First-principles data

- CoGaSn (space group R-3m), (01-18) surface, no spin: r²SCAN work function 4.50 eV
- Fe7Cu2 intermetallic (space group No. 69), (001) surface: r²SCAN work function 4.42 eV
- La2Rh4Pb3 intermetallic (space group No. 64), (110) surface: r2SCAN+rVV10 work function 3.70 eV
- (01-15)-oriented V2B2C surface (space group No. 166): r²SCAN work function 4.51 eV
- titanium niobium boride TiNb2B4 (space group No. 71), (121) surface: r²SCAN work function 4.25 eV
- VNiSi (space group Pnma), (001) surface: r²SCAN work function 4.19 eV
- cesium neodymium iridium silicide CsNdIr4Si4 (space group No. 123), (001) surface: r²SCAN work function 0.71 eV
- sodium thorium germanide Na2Th3Ge3 (space group No. 193), (11-20) surface: r2SCAN+rVV10 work function 2.26 eV
- sodium tantalum nitride NaTa2N3 (space group No. 194), (0001) surface: r²SCAN work function 2.41 eV
- Pd5Au4Sn intermetallic (space group No. 115), (113) surface: r²SCAN work function 4.94 eV
- Rh2TiAl intermetallic (space group No. 139), (100) surface: r²SCAN work function 4.45 eV
- (11-20)-oriented BeSi4Te surface (space group No. 156): r2SCAN+rVV10 work function 4.39 eV